Crystal	Space group	Method	Density of states N(E) averaged over approximately E_F ± 0.2 eV [states/eV per atom]	Directionally averaged bare plasma frequency [eV]	Bare in-plane plasma frequency ω_p,ab [eV]	Drude plasma energy ħω_p along the c axis [eV]	Product of resistivity and electron mean free path, averaged over directions [10⁻¹⁶ Ω m²]	Resistivity–mean free path product in the basal plane [10⁻¹⁶ Ω m²]
PtSnO2	R-3m, no. 166	r²SCAN	0.351	4.602	5.397	2.297	14.28	10.38